{"formula": "Cd₅Au₃Ti₄", "sg": "P4/mmm, #123", "xc": "r²SCAN+rVV10", "formation energy [eV per atom]": -0.24}
{"formula": "BaAgSF", "sg": "P4/nmm", "xc": "r²SCAN+rVV10", "formation energy [eV per atom]": -2.30}